DFT results

According to DFT-PBEsol, Au₂InPd₃ in P6̄m2, No. 187 has a basal-plane ρλ of 6.586 10⁻¹⁶ Ω m², a ρ_0λ along c of 13.77 10⁻¹⁶ Ω m², a ν (Hill average) of 0.423, a speed of sound (longitudinal, polycrystalline) of 3.592 km s⁻¹, an isotropic aggregate V_S of 1.313 km s⁻¹ and a Debye temperature from elastic constants of 174.0 K.